Calculations on Li4Sc3TaS8 (R-3m) with r2SCAN yield a D(EF) with spin-orbit interaction of 0.27 per eV per atom and an E_coh (SOC) of 4.88 eV atom⁻¹.
With r2SCAN, we obtain for ordered Hf0.5Zr1.5Cu (P4mm) a D(EF) with spin-orbit interaction of 0.48 per eV per atom and an E_coh (SOC) of 5.23 eV atom⁻¹.